Simulation summary

Within r2SCAN+rVV10, a free-standing (001) film of 7 cation layers cut from monoclinic (P21/c) Hf0.5Zr0.5O2 (Hf and Zr in alternate planes, bare) (remark: not checked against measurements) is found to have a mean M–(μ_2-O) bond distance on the face with the lower vacuum energy level of 2.03 angstrom, a mean Bader partial charge of O with cation coordination number 2 at the lower-vacuum-level termination of -1.28 e, a mean M–(μ_3-O) bond distance on the face with the lower vacuum energy level of 2.05 angstrom, a mean Bader partial charge of O with cation coordination number 3 at the lower-vacuum-level termination of -1.28 e, a mean M–(μ_4-O) bond distance on the face with the lower vacuum energy level of 2.25 angstrom and a mean Bader partial charge of O with cation coordination number 4 at the lower-vacuum-level termination of -1.37 e.